DFT results

Q: What does r²SCAN give for monoclinic (P21/c) HfO2 with Y on 12.5% of the cation sites, Ce on 6.25% of the cation sites and compensating vacancies on 3.12% of the O sites (stress-free, one quasi-random Hf26Y4Ce2O62 cell) (remark: not checked against measurements)?
A: The mean optical permittivity is 4.53.

Q: What does DLPNO-CCSD(T)/CBS//B3LYP-D4 plus ωB97M-V/SMD solvation give for the aqueous cleavage of the Si-O bond of Si(OH)2-O in the ring Si(OH)2O(Si(OH)2O) (a cluster model of strained SiO2) by HF (associative attack at 1 molar etchant, with 3 more water molecules included explicitly) (remark: this method missed its lab check)?
A: The Gibbs energy barrier at 25 °C (largest rise from the reactants or any minimum reached first) is 33.1 kJ/mol and the log10 of the Eyring rate per bond in s⁻¹ (25 °C, 1 mol/L of etchant) is 7.0.

Q: What does LAK on r²SCAN geometries give for a Ga atom (bonded to 4 O; 2.03 Å from the defect) at an O vacancy holding one H (charge +1; as H on metal; the missing O was bonded to 1 In and 2 Ga; nearest metals Ga at 1.5 Å, Ga at 2.0 Å, In at 2.5 Å, In at 3.2 Å and Ga at 3.6 Å) in amorphous InGaZnO4 (cooled at 3 K/ps) (remark: such values missed their lab check; a learned potential made the glass; includes a lasting rearrangement of the glass)?
A: The quadrupole coupling C_Q of ⁷¹Ga is 18.0 MHz.

Task: estimate the RPBE on rescaled rev-vdW-DF2 geometries result for Br in place of one Co atom 0.2 Å below the Al/Co-terminated CoAl(110) surface (Br relaxes off the site) (remark: the same calculation in rev-vdW-DF2 missed its lab check on pure metals).
Answer: substitution energy (Br taken from gaseous HBr minus ½ H2, Co returned to ferromagnetic solid Co) -0.78 eV and segregation energy (from the like site 4.1 Å deep, negative if this site is favored) -6.74 eV